According to r²SCAN, tetragonal Ba4Sr2Ti2V3O16 (space group I4/mmm) has a ΔH_f of -3.14 eV per atom.

At the r²SCAN level, tetragonal lanthanum scandium tin oxide (La2Sc2Sn2O) (space group I4/mmm) shows a ΔH_f of -1.58 eV per atom.

At the r2SCAN+rVV10 level, tetragonal ordered Mg0.25Hg0.5Zn0.25Se (space group I-4) shows a ΔH_f of -0.67 eV per atom.

According to r²SCAN, rhombohedral Hf3AsN3 (space group R3m) has a ΔH_f of -1.61 eV per atom.

At the r2SCANh level, rhombohedral calcium palladium selenide (Ca2PdSe) (space group R-3m) shows a ΔH_f of -1.38 eV per atom.

According to r²SCAN, Mg6Zn5In2Sb2O18F2 (space group I-4) has a ΔH_f of -2.22 eV per atom.

According to r²SCAN, hexagonal Ta14N14H (space group P-6) has a ΔH_f of -1.23 eV per atom.

According to LDA, orthorhombic intermetallic CuAu3Al2 (space group Pmn21) has a ΔH_f of -0.35 eV per atom.